PBE0-D3(BJ)/SMD//B3LYP-D4 predicts that the reaction of HF with Si(OH)$_{2}$F–OSi(OH)$_{3}$ (model compound for SiO$_{2}$) that cleaves the Si–O linkage in aqueous solution (with 1 additional explicit H₂O, etchant 1 mol/L, alternative associative mechanism, not the lowest-barrier path found) (remark: this method missed its lab check) has a Gibbs energy barrier at 25 °C (largest rise from the reactants or any minimum reached first) of 59.0 kJ/mol.
ωB97M-V/SMD//B3LYP-D4 predicts that HF$_{2}$⁻-mediated Si–N bond breaking in the Si(NH$_{2}$)$_{3}$-NH$_{2}$ cluster model of silicon nitride in water (without additional explicit water molecules, etchant 1 mol L⁻¹, associative route other than the lowest path found) (remark: this method missed its lab check; with so few waters the barrier may be far off; ωB97M-V's Si-N barriers are far below those from measured etch rates) has a Gibbs energy barrier at 25 °C (largest rise from the reactants or any minimum reached first) of 68.4 kJ/mol.
PBE0-D3(BJ)/SMD//B3LYP-D4 predicts that the reaction of HF with In(OH)$_{2}$(H$_{2}$O)–AsH$_{2}$ (model compound for InAs) that cleaves the In–As linkage in aqueous solution (no further explicit waters, etchant at 1 mol/L, an alternative to the lowest path found, a path on which the metal first binds the new group) (remark: this method missed its lab check; the metal has fewer neighbors than in many solids, so may react far more easily than its film; the metal may hold too few waters; ωB97M-V's barriers on metals are below measured ones) has a Gibbs energy barrier at 25 °C (largest rise from the reactants or any minimum reached first) of 101.3 kJ/mol.
r2SCAN-D4/SMD//B3LYP-D4 predicts that the In-N bond cleavage of InF$_{2}$(H$_{2}$O)-NHIn(OH)$_{2}$(H$_{2}$O) by aqueous H$_{2}$O$_{2}$ on a path conserving the O-O bond of H$_{2}$O$_{2}$, with InF$_{2}$(H$_{2}$O)-NHIn(OH)$_{2}$(H$_{2}$O) a cluster model of InN (3 additional explicit H₂O, etchant at 1 mol L⁻¹, path starting with binding of the new group at the metal center) (remark: this method missed its lab check; the metal has fewer neighbors than in many solids, so may react far more easily than its film; the metal may hold too few waters; ωB97M-V's barriers on metals are below measured ones; forms with a further bridge, which can be much lower, were left out) has a Gibbs energy barrier at 25 °C (largest rise from the reactants or any minimum reached first) of 64.0 kJ/mol and a log10 of the Eyring rate per bond in s⁻¹ (25 °C, 1 mol/L of etchant) of 1.6.
r2SCAN-D4/SMD//B3LYP-D4 predicts that the Si etch reaction in which HF(aq) and H$_{3}$O⁺(aq) cleave the Si-Si bond of the model cluster SiH$_{2}$F-SiH$_{3}$ (direct mechanism without adduct formation, not the lowest-energy route found, 3 extra explicit waters, 1 mol L⁻¹ pre-associated etchant) (remark: this method missed its lab check) has a Gibbs energy barrier at 25 °C (largest rise from the reactants or any minimum reached first) of 115.1 kJ/mol.
LC-ωPBE-D3(BJ)/SMD//B3LYP-D4 gives the aqueous cleavage of the Ge-Ge bond of GeH2(GeH3)-GeH3 (a cluster model of germanium) by HF (6 further explicit waters, etchant at 1 mol/L, an alternative to the lowest path found, direct path with no adduct) (remark: this method missed its lab check; rough, as a constrained structure stands in for a saddle; ωB97M-V's barriers for Ge and SiGe are far above those from measured etch rates) a Gibbs energy barrier at 25 °C (largest rise from the reactants or any minimum reached first) of 177.9 kJ/mol.
ωB97M-V/SMD//B3LYP-D4 gives the Si-C bond-breaking step in wet etching of low-k SiCOH (modeled by the Si(OH)$_{3}$-CH$_{3}$ cluster) by HF in water (6 additional explicit waters, etchant concentration 1 mol/L, associative mechanism, alternative to the lowest-energy path located) (remark: this method missed its lab check) a Gibbs energy barrier at 25 °C (largest rise from the reactants or any minimum reached first) of 167.2 kJ/mol.
LC-ωPBE-D3(BJ)/SMD//B3LYP-D4 gives the aqueous cleavage of the Al-O bond of AlF2(H2O)-OAl(OH)2(H2O) (a cluster model of Al2O3) by HF2⁻ (3 further explicit waters, etchant at 1 mol/L, a path on which the metal first binds the new group) (remark: this method missed its lab check; the metal has fewer neighbors than in many solids, so may react far more easily than its film; the metal may hold too few waters; ωB97M-V's barriers on metals are below measured ones; forms with a further bridge, which can be much lower, were left out) a Gibbs energy barrier at 25 °C (largest rise from the reactants or any minimum reached first) of 37.1 kJ/mol and a log10 of the Eyring rate per bond in s⁻¹ (25 °C, 1 mol/L of etchant) of 6.3.
LC-ωPBE-D3(BJ)/SMD//B3LYP-D4 gives aqueous-phase hydrolytic Si–Br bond scission facilitated by HF in the SiH$_{2}$(SiH$_{3}$)–Br cluster representing a halogen-etched Si surface (microsolvated by 3 extra waters, 1 mol/L etchant, direct reaction without forming an adduct, not the most favorable path found) (remark: this method missed its lab check; rough, as a constrained structure stands in for a saddle) a Gibbs energy barrier at 25 °C (largest rise from the reactants or any minimum reached first) of 31.2 kJ/mol.
LC-ωPBE-D3(BJ)/SMD//B3LYP-D4 predicts that the oxidation of the Si-Sn bond in the SiGeSn cluster model SiH$_{3}$-SnH$_{3}$ by aqueous peracetic acid (stepwise oxidation mechanism, 3 additional explicit waters, etchant concentration 1 mol/L) (remark: this method missed its lab check) has a Gibbs energy barrier at 25 °C (largest rise from the reactants or any minimum reached first) of 115.2 kJ/mol and a log10 of the Eyring rate per bond in s⁻¹ (25 °C, 1 mol/L of etchant) of -7.4.
ωB97M-V/SMD//B3LYP-D4 gives the aqueous cleavage of the Si-O bond of Si(OH)-O at a corner of the cube Si8O12, whose other corners bear H (a cluster model of SiO2) by water (helped by H3PO4) (microsolvated by 3 additional waters, etchant at 1 mol L⁻¹, second alternative to the lowest-energy path found, associative mechanism) (remark: this method missed its lab check) a Gibbs energy barrier at 25 °C (largest rise from the reactants or any minimum reached first) of 105.0 kJ/mol.
LC-ωPBE-D3(BJ)/SMD//B3LYP-D4 predicts that NH$_{3}$-assisted hydrolysis of the Si-H bond in Si(GeH$_{3}$)$_{3}$-H, a SiGe cluster model, in water (associative pathway, 3 additional explicit waters, etchant concentration 1 mol/L) (remark: this method missed its lab check) has a Gibbs energy barrier at 25 °C (largest rise from the reactants or any minimum reached first) of 105.9 kJ/mol and a log10 of the Eyring rate per bond in s⁻¹ (25 °C, 1 mol/L of etchant) of -5.8.
PBE0-D3(BJ)/SMD//B3LYP-D4 gives OH⁻-mediated Si–N bond breaking in the Si(OH)$_{3}$-NH$_{2}$ cluster model of silicon nitride in water (associative pathway, 2 additional explicit waters, etchant concentration 1 mol/L) (remark: this method missed its lab check; ωB97M-V's Si-N barriers are far below those from measured etch rates) a Gibbs energy barrier at 25 °C (largest rise from the reactants or any minimum reached first) of 51.2 kJ/mol and a log10 of the Eyring rate per bond in s⁻¹ (25 °C, 1 mol/L of etchant) of 3.8.
ωB97M-V/C-PCM//B3LYP-D4 gives the Ge–Si bond-breaking reaction in the etching of SiGe by aqueous HF$_{2}$⁻ with NH$_{4}$⁺, modeled by the GeH(SiH$_{3}$)$_{2}$-SiH$_{3}$ cluster (adduct-free direct pathway, 1 M etchant as a preformed complex, 3 added explicit waters) (remark: this method missed its lab check; ωB97M-V's barriers for Ge and SiGe are far above those from measured etch rates) a Gibbs energy barrier at 25 °C (largest rise from the reactants or any minimum reached first) of 182.1 kJ/mol and a log10 of the Eyring rate per bond in s⁻¹ (25 °C, 1 mol/L of preassociated etchant) of -19.1.
LC-ωPBE-D3(BJ)/SMD//B3LYP-D4 predicts that rupture of the Si–O linkage of Si(OSiH$_{3}$)$_{3}$-OSiH$_{3}$ (a molecular model of SiO$_{2}$) on attack by HF together with HCl in water (1 M pre-complexed etchant, +3 explicit H2O, associative route, alternative to the lowest route found) (remark: this method missed its lab check) has a Gibbs energy barrier at 25 °C (largest rise from the reactants or any minimum reached first) of 80.6 kJ/mol.
PBE0-D3(BJ)/SMD//B3LYP-D4 predicts that the reaction of HF with the titanium silicate model compound Ti(OH)$_{3}$-OSi(OH)$_{3}$ to break the Ti–O bond under aqueous conditions (3 additional explicit H₂O, etchant at 1 mol L⁻¹, path starting with binding of the new group at the metal center) (remark: this method missed its lab check; the metal has fewer neighbors than in many solids, so may react far more easily than its film; the metal may hold too few waters; ωB97M-V's barriers on metals are below measured ones; forms with a further bridge, which can be much lower, were left out) has a Gibbs energy barrier at 25 °C (largest rise from the reactants or any minimum reached first) of 39.8 kJ/mol and a log10 of the Eyring rate per bond in s⁻¹ (25 °C, 1 mol/L of etchant) of 5.8.